Simulation summary

MACE-MPA-0 (machine-learned potential) predicts that Li₂ZrMoO₆ [R-3] has a lowest optical phonon at the zone centre (negative if imaginary) of 24.37 cm⁻¹.

DFT-r2SCAN predicts that the NiAgCu₂ (100) surface [I-4m2] (3.7 Å film) has a mean distance to the nearest neighbour of 2.467 Å, a distance between the film's outermost nuclei of 2.619 Å and a shortest distance between two atoms of 2.415 Å.

DFT-r2SCAN predicts that the (110) surface of Hf2TiC3 [I4/mmm] (9.0 Å film) has a mean distance to the nearest neighbour of 2.199 Å, a distance between the film's outermost nuclei of 6.879 Å and a shortest distance between two atoms of 2.092 Å.

PET-OMat-S (machine-learned potential) gives Sc3In2N5 [C2/m] a shear modulus (Hill average) of 107.5 GPa and a Young's modulus (Hill average) of 268.6 GPa.

DFT (LDA) gives a 2D slab of WMoSeTe₃ [Pm] (3 layers) (remark: doubtful) an ionization potential of 5.3 eV.

MACE-MPA-0 (machine-learned potential) predicts that a neutral Co vacancy in Fe3Co2Ni [P4/mmm] (24-atom cell, from the pure elements) has a formation energy of 1.8 eV.

DFT-PBE predicts that FeCoPtNi₉ [P3m1] has a volume of 11 Å³/atom.

PBEsol+D3(BJ) predicts that a 2D slab of ordered InSe₀.₅S₀.₅ [R3m] (1 layer) (remark: doubtful: it includes the strain energy of another functional's geometry) has a formation energy of -0.4 eV/atom.

DFT-PBE predicts that InGa₂Al₂Sb₂As₃ [Cm] has a volume of 27 Å³/atom.

PBE+D3(BJ) predicts that BiSbS₃ [Pnma] has a formation energy of -0.4 eV/atom.

DFT-PBE gives a 2D slab of 3R-molybdenum disulfide [R3m] (1 layer) a computed band gap of 1.8 eV.

SevenNet-0 (machine-learned potential) gives HfSnSi₂O₈ [I-4m2] a volume of 11 Å³/atom.

rSCAN predicts that a sheet of MoSe2 has a work function of 5.3 eV.

DFT-PBEsol predicts that L12-ordered Au₃Ag has a density of states within about 0.2 eV of the Fermi level of 0.266 states/eV per atom and a mean Fermi velocity of 10.05 10⁵ m/s.

DFT-HSE06 predicts that a (100) surface slab of ordered Zr₀.₅Ti₀.₅O₂ (about 10 Å thick) has a computed smallest direct gap of 4.231 eV.

HSE06@PBE predicts that the Cd₂ZnS₂Se (100) surface [I-4m2] (6.1 Å film) has a computed band gap of 2.5 eV.

DFT (LDA) predicts that a 2D slab of ZnSnS₂ [R3m] (3 layers) (remark: doubtful) has an electron affinity of 4.6 eV.

PET-OMat-S (machine-learned potential) gives Cs₂AgBi [Cmcm] a formation energy of -0.3 eV/atom.

revPBE predicts that the bismuth oxysulfide (100) surface [I4/mmm] (7.6 Å film) has a computed smallest direct gap of 1.878 eV.

DFT-r2SCAN predicts that a Te dopant on a Se site (Te(Se)) in Rb₅CuSe₃ [P31m] (1 in 9) has a lattice constant a of 9.063 Å, a lattice constant c of 5.138 Å, a mean distance from the doped site to its nearest neighbour of 2.665 Å and a change in volume per atom of 2.055 %.

DFT-PBE predicts that a neutral Y antisite on the Sc site (Y(Sc)) in YScAlN₃ [P3m1] (24-atom cell, from the pure elements) has a formation energy of 0.9 eV.

DFT-HSE06 predicts that a Cu dopant on a Cd site (Cu(Cd)) (site 1 of 2) in MgCd₂ZnO₄ [P3m1] (1 in 8) (remark: doubtful: differences from other cells or methods may come from unequal k-meshes, smearings or other settings) has a net spin moment of the cell of 0.001 μB and a largest spin moment on one atom of 0.001 μB.

DFT-HSE06 gives the (100) surface of GeSc2S4 [I-4m2] (5.2 Å film) a computed band gap of 1.8 eV.

r²SCAN+D3(BJ) gives a 2D slab of beta-gallium selenide [P6₃/mmc] (2 layers) a hole mass (harmonic mean over directions) of 2.673 m_e.